DFT results

Calculations on Cu3NbO4 [C2/c] with r2SCAN yield a density ρ of 5.53 g/cm3, a decomposition energy ΔE<sub>d</sub> (compound minus competing phases) of 45 meV/atom and a cohesive energy of the solid of 5.19 eV/atom.